Computed values

crystal & system & functional & remark & result \\
\hline
pristine (111) facet of Ag & ordered monolayer of the carboxylic acid C5H10O2 (R-COOH → RCOO* + ½ H2, R = butyl), molecules packed at 4.63 per nm², 1 to a cell & r2SCAN+rVV10 on rev-vdW-DF2 geometries & not checked against measurements & reaction energy per molecule (from the uncoated surface and the gas, negative if favourable) -0.70 eV; work function of the uncoated surface 4.53 eV \\
bare (111) surface of Cu$_{2}$O & ordered monolayer of the thiol C11H24S (R-SH → RS* + H*, R = undecyl, H* on a surface anion), molecules packed at 3.23 per nm², 1 to a cell & r2SCAN+rVV10 on rev-vdW-DF2 geometries & not checked against measurements; a non-stoichiometric surface may be more stable; includes a rearrangement of the surface & reaction energy per molecule (from the uncoated surface and the gas, negative if favourable) -2.68 eV \\
bare Mo(110) & ordered monolayer of the thiol C6H6S (R-SH → RS* + ½ H2, R = phenyl), 4.09 molecules per nm², 2 per cell & r2SCAN+rVV10 on rev-vdW-DF2 geometries & not checked against measurements & reaction energy per molecule (from the uncoated surface and the gas, negative if favourable) -2.94 eV; work function of the uncoated surface 4.77 eV \\
pristine (100) facet of Cu & ordered monolayer of the phosphonic acid C6H7O3P (R-PO(OH)2 → RPO3* + H2, R = phenyl), molecules packed at 3.94 per nm², 2 to a cell & rev-vdW-DF2 & not checked against measurements & reaction energy per molecule (from the uncoated surface and the gas, negative if favourable) -1.59 eV; reaction energy per area (from the uncoated surface and the gas, negative if favourable) -6.3 eV/nm²; work function of the uncoated surface 4.82 eV \\